Calculations on SrRu4Sb12 [Im-3] with r2SCAN+D3(BJ)-ATM yield a D(E) averaged from about 0.4 eV below to about 0.4 eV above E<sub>F</sub> of 0.637 states/eV per atom.
Calculations on the (11-20) surface of Y2ScN3 [P-3m1] (6.7 Å film) with HSEsol yield a theoretical bandgap of 2.0 eV.
With r²SCAN, we obtain for Mn<sub>4</sub>PSb<sub>2</sub>As [Pm, monoclinic] (remark: doubtful: it relaxed to a cell whose proportions differ from the given one's by over 8%) a net magnetic moment μ of 1.8 μB per atom.
Calculations on a sulfur-for-oxygen substitution (2-fold site) in ZnP<sub>2</sub>O<sub>4</sub>H<sub>4</sub> [Pmma, orthorhombic] (1-in-16 replacement) with rVV10 (remark: doubtful: the cell isn't fully relaxed) yield an energy of substitution of 2.9 eV.
With GGA-PBEsol, we obtain for Ti substituting for Sc in ScRhZn4 [F-43m] (1 in 4) a net magnetic moment of the simulation cell (spin only) of 1 μ_B and a maximum site-projected spin moment of 0.846 μ_B.
With r2SCAN+rVV10, we obtain for a cobalt-for-magnesium substitution in MgVO<sub>3</sub> [Cmcm, orthorhombic] (1-in-6 replacement) an energy of substitution of 4.0 eV.
Calculations on Cd<sub>5</sub>S<sub>2</sub>Se<sub>3</sub> [I-4m2, tetragonal] with r²SCAN yield a lattice parameter a of 4.269 Å and a c lattice constant of 30.07 Å.
With GGA-PBEsol, we obtain for a neutral Ca-on-Ta antisite in Ca2LaTaN4 [Pmn21] (32-atom cell) a net magnetic moment of the simulation cell (spin only) of 2.967 μ_B and a maximum site-projected spin moment of 0.405 μ_B.
With r²SCAN, we obtain for Mn substituting for Ti in D019 Ti3In [P63/mmc] (1 in 18) (remark: doubtful: the cells may be in different spin or electronic states, so their differences needn't come from the stated change) a lattice parameter a of 5.912 Å, a c lattice constant of 4.774 Å, an average bond length at the dopant site (12 nearest neighbors) of 2.941 Å and a volumetric strain based on volume per atom of 1.058 %.
With r²SCAN, we obtain for a (100) film of Ti<sub>2</sub>ZnAl<sub>3</sub> (slab thickness of about 8 Å, indexed in the ordered cell, Al atoms nearest the surface replaced with In) a D(E) averaged from about 0.2 eV below to about 0.2 eV above E<sub>F</sub> of 0.577 states/eV per atom.
Calculations on a tantalum-for-zirconium substitution in ZrI<sub>2</sub>Cl [Ama2, orthorhombic] (1-in-8 replacement) with optB86b-vdW (remark: doubtful: it includes the strain energy of another functional's geometry) yield an energy of substitution of 2.7 eV.
Calculations on a (001) film of molybdenum (about 8 Å thick, with tungsten in place of the outermost molybdenum) with GGA-PBEsol yield an average distance from each atom to its closest neighbor of 2.490 Å, a thickness between the outermost atoms of 7.129 Å and a minimum distance d<sub>min</sub> from a substitution site to any atom in the rest of the slab of 2.322 Å.
Calculations on a sheet of WMo<sub>2</sub>Se<sub>3</sub>Te<sub>3</sub> [Cm, monoclinic] (1-layer-thick film) with rev-vdW-DF2 yield a harmonic mean of the directional hole effective masses of 0.626 m0.
Calculations on the point defect Pb(Bi) in Bi1 I6 K2 Rb1 [R3] (1 of 4 replaced) with r2SCAN+rVV10 yield a net magnetic moment of the simulation cell (spin only) of 1 μ_B and a maximum site-projected spin moment of 0.122 μ_B.
With r²SCAN, we obtain for a lithium-for-gallium substitution (5-fold site) in La<sub>2</sub>Rh<sub>4</sub>Ga<sub>3</sub>Al [C222, orthorhombic] (1-in-9 replacement) a lattice parameter a of 6.124 Å, a length of lattice vector b of 6.114 Å, a c lattice constant of 10.02 Å, an average bond length at the dopant site (5 nearest neighbors) of 2.526 Å and a volumetric strain based on volume per atom of -0.340 %.
With HSE, we obtain for the (010) In<sub>5</sub>AsSb<sub>4</sub> surface [Cm, monoclinic] (thickness t = 9.1 Å) an electron affinity (EA) of 3.6 eV.